Computed values

PET-OMat-S (machine-learned potential) predicts that Ni₄PdCo₃ [Cm, #8] (remark: without LO-TO splitting) has a highest optical phonon frequency at Γ of 286 cm^-1.